Simulation summary

| formula | case | theory | remark | result |
|---|---|---|---|---|
| bare TiN (100) substrate | surface Ti atom (bonded to 5 N, and to C of the adsorbate; 0.1 Å above the adsorbate-free surface's top heavy atom) beside intact adsorbed HCHO, coverage 0.86 × 10¹⁴ cm⁻² | PBEsol ΔSCF on r2SCAN+rVV10 geometries | its lab check passed, but had no case like this; its calibration, in a metal, may not carry over | Ti 2p3/2 BE (vs. E$_F$, one-point calibration to experiment) 454.92 eV |
| clean (101)-oriented anatase-type TiO$_2$ surface | surface Ti atom (bonded to 5 O, and to F of the adsorbate; 0.8 Å below the adsorbate-free surface's top heavy atom; one of 2 alike) beside intact adsorbed hexafluorobutadiene, coverage 0.86 × 10¹⁴ cm⁻² | HSE06 ΔSCF on r2SCAN+rVV10 geometries | its lab check passed, but had no case like this; its calibration, in a metal, may not carry over; at best metastable, as a reacted form is lower; less sure, as electrons probably drifted into a level that the hole pulls down; less sure for a transition metal in a compound | binding energy E$_b$ of the titanium 2p3/2 level with respect to the vacuum level of the surface without adsorbates (calibrated to one measured line) 463.58 eV |
| a-SiO$_2$ (4.1 OH/nm²) | Ti atom (in a molecule with no bond to the surface; bonded to 4 Br) of intact adsorbed TiBr4, coverage 0.69 × 10¹⁴ cm⁻² | HSE06 ΔSCF on r2SCAN+rVV10 geometries | its lab check passed, but had no case like this; one small patch, and a learned potential made the glass; the surface is metastable, as it has a lower form; its calibration, in a metal, may not carry over; less sure for a transition metal in a compound | binding energy E$_b$ of the titanium 2p3/2 level with respect to the vacuum level of the surface without adsorbates (calibrated to one measured line) 463.48 eV |
| pristine W(110) | Ti atom (in I3Ti; bonded to 3 I, and to 4 W of the surface) of reacted TiI4 (split into I3Ti (on W) and I (on W)), coverage 0.88 × 10¹⁴ cm⁻² | r2SCAN ΔSCF on r2SCAN+rVV10 geometries | its lab check passed, but had no case like this; its calibration, in a metal, may not carry over; other products may be lower; less sure for a transition metal in a compound | Ti 2p3/2 BE (vs. E$_F$, one-point calibration to experiment) 454.08 eV |
| bare β-Ga2O3(010) | Ti atom (in Cl3Ti; bonded to 3 Cl, and to 2 O of the surface) of the adsorbed product of the step TiCl4 → TiCl3* + Cl*, coverage 0.73 per nm² | r2SCAN ΔSCF on r2SCAN+rVV10 geometries | its lab check passed, but had no case like this; the surface is metastable, as it has a lower form; its calibration, in a metal, may not carry over; the product may have lower forms; less sure, as electrons probably drifted into a level that the hole pulls down; less sure for a transition metal in a compound | binding energy E$_b$ of the titanium 2p3/2 level with respect to the vacuum level of the surface without adsorbates (calibrated to one measured line) 463.72 eV |
| pristine Ru(0001) | Ti atom (bonded to 4 I, and to Ru of the surface) of intact adsorbed TiI4, coverage 0.99 × 10¹⁴ cm⁻² | r2SCAN ΔSCF on r2SCAN+rVV10 geometries | its lab check passed, but had no case like this; partly dissociated, with a bond stretched by over 18%; its calibration, in a metal, may not carry over; at best metastable, as a reacted form is lower; less sure for a transition metal in a compound | Ti 2p3/2 BE (vs. E$_F$, one-point calibration to experiment) 454.31 eV |
| bare Ti(0001) | surface Ti atom (bonded to 2 H and 9 Ti, and to Si of the adsorbate; 0.2 Å above the adsorbate-free surface's top heavy atom) beside the adsorbed product of the step SiH4 → SiH3* + H*, coverage 0.84 per nm² | PBEsol ΔSCF on r2SCAN+rVV10 geometries | its lab check passed, but had no case like this; the product may have lower forms | Ti 2p3/2 BE (vs. E$_F$, one-point calibration to experiment) 453.72 eV; Ti 2p3/2 core-level shift with respect to the substrate line -0.01 eV |
| clean (001) face of TiSi$_2$ in the C54 structure | surface Ti atom (bonded to 8 Si, and to O of the adsorbate; 0.2 Å above the adsorbate-free surface's top heavy atom) beside intact adsorbed MoOCl4, coverage 0.64 × 10¹⁴ cm⁻² | RPBE ΔSCF on r2SCAN+rVV10 geometries | its lab check passed, but had no case like this; the thin slab distorts; the surface is metastable, as it has a lower form; partly dissociated, with a bond stretched by over 18%; its calibration, in a metal, may not carry over; at best metastable, as a reacted form is lower | Ti 2p3/2 BE (vs. E$_F$, one-point calibration to experiment) 454.16 eV |
| Ge(100)-(2×1), with one SH and one H on each dimer, and every SH on the same side of the row | Ti atom (in Cl3Ti; bonded to 3 Cl, and to S of the surface) of the adsorbed product of the step S-H* + TiCl4 → S-TiCl3* + HCl, coverage 0.78 per nm² | PBEsol ΔSCF on r2SCAN+rVV10 geometries | its lab check passed, but had no case like this; its calibration, in a metal, may not carry over; the product may have lower forms; less sure, as electrons probably drifted into a level that the hole pulls down; less sure for a transition metal in a compound | binding energy E$_b$ of the titanium 2p3/2 level with respect to the vacuum level of the surface without adsorbates (calibrated to one measured line) 461.42 eV |